According to r2SCAN+rVV10, Mo(C6H6)2 adsorbed on beta-Si3N4 (0001) with 6.0 OH and 6.0 NH groups per nm² (1.50 nm² periodic slab model) (remark: the slab has a lower form) has a shortest Mo–H distance between the molecule and the surface (Mo in the molecule, H in the surface) of 2.67 angstrom and a net Bader charge of the adsorbed molecule of 0.08 e.
At the r2SCAN+rVV10 level, Mo(C6H6)2 adsorbed on amorphous SiO2 with 4.1 OH/nm² (1.45 nm² periodic slab model) (remark: one patch of a glass that a learned potential made; the slab has a lower form) shows a shortest Mo–H distance between the molecule and the surface (Mo in the molecule, H in the surface) of 2.81 angstrom and a net Bader charge of the adsorbed molecule of 0.11 e.